According to a fit to the RPA's screening (on r²SCAN's bands), ZnMgSeS (P3m1, #156) has an inverse screening length of 1.21 Å⁻¹. According to a fit to the RPA's screening (on r²SCAN's bands), ordered LiBr0.25Cl0.75 (Pm-3m, #221) has an inverse screening length of 1.28 Å⁻¹. At the a fit to the RPA's screening (on r²SCAN's bands) level, CaYOF3 (P4/nmm) shows an inverse screening length of 1.45 Å⁻¹. According to a fit to the RPA's screening (on r²SCAN's bands), ordered CsI0.25Cl0.75 (Im-3m, #229) has an inverse screening length of 1.23 Å⁻¹.